Calculated properties

C solute at the bcc Mo Σ13 (431)[-111] STGB (interstitial, 0.99 solute atoms per nm²) was studied in PBEsol + Landauer transport (remark: the same calculation in r2SCAN missed its lab check on pure metals' clean boundaries; may not be converged), where its change in specific resistance relative to the clean grain boundary equals 0.013 fΩ m², its resistance-area product equals 0.783 fΩ m², its mean probability of electron backscattering at the interface equals 49.0 % and its Landauer conductance per unit area equals 0.6259 ×10¹⁵ S/m².